First-principles data

## clean W(110), reaction Hf(NMe2)4 → C8H23HfN4* + H* (by C-H scission; Hf(NMe2)4 = tetrakis(dimethylamido)hafnium) at a full inhibitor layer of 1-hexyne (bound by BuCCH → C6H9* + ½ H2; 5.4 per nm²), less one molecule per cell,, 1.48 nm² cell
r²SCAN+rVV10 results
remark: not checked against measurements
TS energy relative to separated reactants: 1.00 eV
energy barrier with respect to the adsorbed state: 1.58 eV
shift of the transition-state energy by the inhibitor, inhibited less uninhibited surface, each at its best site: 4.62 eV

## interstitial H in non-crystalline In-Zn oxide of metal ratio In:Zn = 1:2
HSE06 results
remark: a learned potential made the glass; not checked against measurements; only 5 of 28 sites gave a value; in r2SCAN it would probably ionise first at some sites; a larger cell would probably lower r2SCAN's barrier at most sites
site-to-site spread (SD) of the lowest single-jump barrier, metal-site H to OH, q = -1: 0.14 eV